DFT results

| Formula | Symmetry | Theory | Result |
|---|---|---|---|
| Cs2TiTeS2 | Cmcm | r2SCAN+rVV10 | magnitude of e²qQ/h at the S site 2.58 MHz; highest nuclear quadrupole resonance frequency of sulfur 1.35 MHz |
| CrNi₅Pd₂ | I4/mmm | r2SCAN | magnitude of e²qQ/h at the Pd site 8.99 MHz; highest nuclear quadrupole resonance frequency of palladium 2.70 MHz |